Simulation summary

* Rb₄CsI₅ (001) [Immm, No. 71], 13.0 Å thick film: HSE calculated electronic band gap 4.31 eV
* NaMg2AlS4 [I-42m], (100) surface, 12.0 Å film: r2SCAN+rVV10 electron affinity χ 3.61 eV
* 9M-barium iridate, Au at the Ir position (Au(Ir)) (site 4 of 4), 1 out of 6: LDA DOS near EF (about ±0.4 eV) 0.512 states/eV per atom
* D024 Pd₃Ti [P6₃/mmc, No. 194], As at the Ti position (As(Ti)) (site 2 of 2), As doping level: 8.33%: GGA-PBEsol (remark: doubtful: the average over energy may be far from the value at the Fermi level itself, and can even change the other way) DOS near EF (about ±0.4 eV) 0.419 states/eV per atom